formula & case & functional & In–Cl distance (bond formed in the reaction) [Å] & bond order (Mayer) of the In–Cl bond formed on going from reactants to products \\
\hline
the product complex of the gas-phase ligand exchange ZrCl4 + In(CH3)3 → Zr(CH3)Cl3 + In(CH3)2Cl & singlet & ωB97X-D3(BJ) & 2.55 & 0.45 \\